Calculated properties

[rev-vdW-DF2] AsIrTe in Pca2₁: mean electron mass = 0.79 electron masses
[SOGGA] ordered W₀.₅Mo₀.₅C in Imm2, selenium substituting for carbon (SeC) (next to 4 Mo and 2 W), on 1 of 16 sublattice sites (remark: doubtful: it includes the strain energy of another functional's geometry): substitution energy = 2.6 eV
[rev-vdW-DF2] HfNZr₂ in Cmc2₁ (remark: doubtful: it includes the strain energy of another functional's geometry): energy of formation = -1.1 eV per atom
[DFT-LDA] LaPdSi in P6₃/mmc, (11-20) face, 8.4 Å thick film: calculated band gap = 0.0 eV